{"compound": "OH-terminated amorphous HfO2 (6.7 OH nm⁻²)", "system": "reaction O-H* + Hf(NMe2)4 → O-Hf(NMe2)3* + HNMe2 (Hf(NMe2)4 = tetrakis(dimethylamido)hafnium) at a full inhibitor layer of pyrrole (bound by pyrrole + OH* → C4H4N* + H2O; 3.3 per nm²), less one molecule per cell,, 1.19 nm² slab cell, gas phase at 10 Pa", "method": "transition-state theory on ωB97M-V//r²SCAN+rVV10", "remark": "not checked against measurements; one patch of a glass that a learned potential made; the top may be a constrained point on the way into the layer; with estimated vibrations", "log10 of the rate constant of the reaction from the adsorbed state in s⁻¹ (250 °C)": 6.5, "log10 of the reverse rate constant in s⁻¹ (250 °C)": -0.7, "log10 of the reaction probability per collision (250 °C)": -0.6}